DFT results

CdHg4Se4Te in I-4m2, (100) surface, 4.4 Å film; SCAN+rVV10; electron affinity (EA): 4.17 eV
YMg5Ba4 in P4/mmm, No. 123; PET-OMat-S (machine-learned potential); arithmetic mean of the Voigt and Reuss shear moduli: 12.17 GPa; isotropic Young's modulus in the Voigt–Reuss–Hill (VRH) scheme: 29.76 GPa; C11: 24.70 GPa; C12: 13.96 GPa; C13: 13.62 GPa; C33: 29.62 GPa
MgSiPAs in Cc, No. 9, (010) surface plane, t_film = 16.5 Å; r2SCAN; electron affinity (EA): 4.25 eV
Si4C in C2, No. 5, arsenic-on-silicon substitution (site 4 of 5), site fraction 1/32; GFN1-xTB (tight binding); calculated energy of the lowest unoccupied state relative to the highest occupied state: 0.000 eV
hexagonal YGaO3 in P63cm, Te substituting for Ga, 1 in 6; PBEsol (remark: doubtful); net μ_spin per cell: 0.200 Bohr magnetons; max. atomic spin moment m_s: 0.041 Bohr magnetons
AuNi4Sc in F-43m, No. 216, neutral gold-on-nickel antisite, 24-atom cell, chemical potentials of the pure elements; HSE06 (remark: doubtful: it includes the strain energy of another functional's geometry); defect formation energy: 0.18 eV
VCs2F4 in I4/mmm, No. 139, (100) surface plane, t_film = 6.3 Å; PBEsol (remark: not the ground state); calculated bandgap energy: 0.00 eV
AlCd2AgSe4 in I-42m, No. 121; LDA; calculated bandgap energy: 0.55 eV